| Crystal | Space group | Case | Method | Remark | Result |
|---|---|---|---|---|---|
| triclinic CoSb2O3Br2 | P-1, triclinic | freestanding sheet, N = 2 layers | PBEsol+DMFT | not the ground state | largest long-lived d-shell local moment in the paramagnetic state 2.865 μ_B; largest equal-time local magnetic moment of any d shell 2.890 μ_B |
| cubic Ga2CoIr | Fm-3m, cubic | Fe on the Ir site, 1 out of 8 | PBEsol+DMFT | - | largest long-lived d-shell local moment in the paramagnetic state 0.452 μ_B; largest equal-time local magnetic moment of any d shell 1.730 μ_B |
| CrRh3 | P63/mmc | (0001) surface, 8.4 Å film | PBEsol+DMFT | - | largest long-lived d-shell local moment in the paramagnetic state 3.732 μ_B; largest equal-time local magnetic moment of any d shell 3.950 μ_B |
| Ti3In | Fm-3m | (110) surface, 4.6 Å film | PBEsol+DMFT | - | largest long-lived d-shell local moment in the paramagnetic state 0.547 μ_B; largest equal-time local magnetic moment of any d shell 1.772 μ_B |
| rhombohedral CoMn3Si4 | R3, rhombohedral | Zn on the Co site, 1 out of 4 | PBEsol+DMFT | - | largest long-lived d-shell local moment in the paramagnetic state 0.692 μ_B; largest equal-time local magnetic moment of any d shell 1.988 μ_B |
| hexagonal VMoNb2S8 | P-6m2, hexagonal | - | PBEsol+DMFT | - | largest long-lived d-shell local moment in the paramagnetic state 0.565 μ_B; largest equal-time local magnetic moment of any d shell 1.837 μ_B |
| orthorhombic NiHfP | Pnma, orthorhombic | Y on the Hf site, 1 out of 8 | PBEsol+DMFT | - | largest long-lived d-shell local moment in the paramagnetic state 0.044 μ_B; largest equal-time local magnetic moment of any d shell 0.990 μ_B |
| monoclinic TaTiO4 | P2/c, monoclinic | - | PBEsol+DMFT | - | largest long-lived d-shell local moment in the paramagnetic state 0.827 μ_B; largest equal-time local magnetic moment of any d shell 1.324 μ_B; effective mass enhancement 3.813 |
| tetragonal Pd5VAs | P4/mmm, tetragonal | Sn on the As site, 1 out of 4 | PBEsol+DMFT | - | largest long-lived d-shell local moment in the paramagnetic state 2.283 μ_B; largest equal-time local magnetic moment of any d shell 2.710 μ_B |
| tetragonal InTiSc2O | P4/mmm, tetragonal | W on the Ti site, 1 out of 6 | PBEsol+DMFT | - | largest long-lived d-shell local moment in the paramagnetic state 0.700 μ_B; largest equal-time local magnetic moment of any d shell 1.705 μ_B |
| monoclinic ZnFe3Sb8 | P2/m, monoclinic | Sn on the Sb site (site 2 of 4), 1 out of 16 | PBEsol+DMFT | - | largest long-lived d-shell local moment in the paramagnetic state 0.740 μ_B; largest equal-time local magnetic moment of any d shell 1.788 μ_B |
| monoclinic Bi2RuMnP2 | Pm, monoclinic | - | PBEsol+DMFT | - | largest long-lived d-shell local moment in the paramagnetic state 2.954 μ_B; largest equal-time local magnetic moment of any d shell 3.220 μ_B |